With MS-PBEl, we obtain for FePbGe (space group P4/mbm) (remark: doubtful: it includes the strain energy of another functional's geometry) an energy relative to the Ima2 ordering of -14.59 meV atom⁻¹.